First-principles data

Calculations on a (10-10)-oriented surface of CaBa5 (P-62m) (12.8 Å thick film) with r2SCAN+SOC (remark: doubtful: the cells may differ in a second way, such as a distortion that only some of them made, so their differences needn't come from the stated change) yield a WF of 2.29 eV.